DFT results

bare Ni(111), ordered monolayer of the sulfonic acid C8H18O3S (R-SO3H → RSO3* + ½ H2, R = octyl), 4.81 molecules per nm², 1 per cell
functional: optB88-vdW on rev-vdW-DF2 geometries
remark: not checked against measurements; uncertain by about 0.2 μB
change in slab spin moment due to the molecular overlayer (ferromagnetic state): 0.2 μB per molecule